substitutional Co on the Al site at the Σ5(310)[001] symmetric tilt grain boundary of CsCl-type RuAl, segregant areal density 1.18 nm^-2; LDA + Landauer transport (remark: the same calculation in r2SCAN missed its lab check on pure metals' clean boundaries; the functionals differ widely on the added resistance; what a magnetic solute adds depends strongly on the functional; may not be converged); AR_↑: 4.48 fΩ m²; AR_↓: 4.35 fΩ m²
Mn-doped Σ5 (210)[001] symmetric tilt grain boundary in fcc Rh, replacing Rh, 3.1 solute atoms per nm²; r2SCAN + Landauer transport (remark: this method missed its lab check on pure metals' clean boundaries; what a magnetic solute adds depends strongly on the functional; may not be converged); AR_↑: 0.811 fΩ m²; AR_↓: 0.923 fΩ m²
the Σ13 (320)[001] symmetric tilt grain boundary in fluorite CoSi2; LDA + Landauer transport (remark: the same calculation in r2SCAN missed its lab check on pure metals' clean boundaries; a lower structure may exist; may depend on the cell's size; its magnetic state is unsure); AR_↑: 4.13 fΩ m²; AR_↓: 4.13 fΩ m²
metal-to-metal interface of bcc Mo(110) with an interfacial O dose of 28.5 × 10¹⁴ at/cm², stack order bottom → top, close-packed rows ∥; PBEsol + Landauer transport (remark: the same calculation in r2SCAN missed its lab check on sharp joins of pure metals; an idealized interface; its magnetic state is unsure; a lower structure may exist); AR_↑: 11.5 fΩ m²; AR_↓: 11.5 fΩ m²
Ru(0001)/a-Ti2ON/Ru(0001) sandwich with a roughly 10 Å melt-quenched Ti2ON layer between hcp Ru electrodes, lowest-E of 3 small models, layers in order from the bottom up, parallel close-packed rows; r2SCAN + Landauer transport (remark: this method missed its lab check on sharp joins of pure metals; a learned potential made the glass; the film is partly ordered); AR_↑: 11.6 fΩ m²; AR_↓: 13.4 fΩ m²
the (20-23)[1-210] symmetric tilt grain boundary in hcp Ti; PBEsol + Landauer transport (remark: the same calculation in r2SCAN missed its lab check; its magnetic state is unsure); AR_↑: 3.37 fΩ m²; AR_↓: 3.37 fΩ m²
Ru at the Σ5 (001) twist grain boundary in fcc Cu, substituting for Cu, 1.56 solute atoms per nm²; PBEsol + Landauer transport (remark: the same calculation in r2SCAN missed its lab check on pure metals' clean boundaries; what a magnetic solute adds depends strongly on the functional; the functionals differ on the solute's moment; may not be converged; its magnetic state is unsure); AR_↑: 0.689 fΩ m²; AR_↓: 0.689 fΩ m²
the (11-23) twin boundary in WC-type TaN; LDA + Landauer transport (remark: the same calculation in r2SCAN missed its lab check on pure metals' clean boundaries; sensitive to the cell, as the crystal has few channels; its magnetic state is unsure); AR_↑: 53.1 fΩ m²; AR_↓: 53.1 fΩ m²
Co at the (10-12)[1-210] symmetric tilt grain boundary in hcp Ru, substituting for Ru, 2.92 solute atoms per nm²; LDA + Landauer transport (remark: the same calculation in r2SCAN missed its lab check on pure metals' clean boundaries; what a magnetic solute adds depends strongly on the functional; the functionals differ on the solute's moment; may not be converged; its magnetic state is unsure); AR_↑: 0.988 fΩ m²; AR_↓: 0.988 fΩ m²
substitutional Mn on Sc sites at the Σ5 (310)[001] STGB in L1₂ Al3Sc, segregant areal density 1.89 nm^-2; PBEsol + Landauer transport (remark: the same calculation in r2SCAN missed its lab check on pure metals' clean boundaries; what a magnetic solute adds depends strongly on the functional; may not be converged); AR_↑: 4.36 fΩ m²; AR_↓: 3.92 fΩ m²
Mn-for-Si substitution at the (110) twin boundary of MnP-structure NiSi, segregant areal density 1.47 nm^-2; r2SCAN + Landauer transport (remark: this method missed its lab check on pure metals' clean boundaries; what a magnetic solute adds depends strongly on the functional; may not be converged); AR_↑: 2.56 fΩ m²; AR_↓: 2.71 fΩ m²
Mn substituting for Ni at the Σ3 (112)[1-10] symmetric tilt grain boundary in CsCl-type NiAl, 4.98 solute atoms per nm²; PBEsol + Landauer transport (remark: the same calculation in r2SCAN missed its lab check on pure metals' clean boundaries; what a magnetic solute adds depends strongly on the functional; may not be converged); AR_↑: 0.798 fΩ m²; AR_↓: 2.23 fΩ m²
Mn at the Σ5 (210)[001] symmetric tilt grain boundary in fcc Ir, substituting for Ir, 3.03 solute atoms per nm²; PBEsol + Landauer transport (remark: the same calculation in r2SCAN missed its lab check on pure metals' clean boundaries; what a magnetic solute adds depends strongly on the functional; may not be converged); AR_↑: 1.06 fΩ m²; AR_↓: 1.15 fΩ m²
fcc Cu(001) / Ru-terminated CsCl-type RuAl(001) junction, stack order bottom → top, 13:10 coincidence-lattice match, strained by at most 1.7%, twist angle 15° between consecutive crystals' close-packed rows; LDA + Landauer transport (remark: the same calculation in r2SCAN missed its lab check on sharp joins of pure metals; an idealized interface; its magnetic state is unsure; a layer is distorted or partly rebuilt; a lower structure may exist); AR_↑: 2.13 fΩ m²; AR_↓: 2.13 fΩ m²
C11b MoSi2 bicrystal with Mn-for-Mo substitution at its (112)[1-10] symmetric tilt boundary, segregant areal density 2.44 nm^-2; PBEsol + Landauer transport (remark: the same calculation in r2SCAN missed its lab check on pure metals' clean boundaries; what a magnetic solute adds depends strongly on the functional; the functionals differ on the solute's moment; may not be converged; sensitive to the cell, as the crystal has few channels); AR_↑: 68.0 fΩ m²; AR_↓: 30.1 fΩ m²
D022 Al3Ti(112) / 7.3 O atoms per nm² / D022 Al3Ti(112) junction, stack order bottom → top, close-packed atomic rows parallel, both electrodes aligned; PBEsol + Landauer transport (remark: the same calculation in r2SCAN missed its lab check on sharp joins of pure metals; an idealized interface; its magnetic state is unsure; a lower structure may exist); AR_↑: 3.45 fΩ m²; AR_↓: 3.45 fΩ m²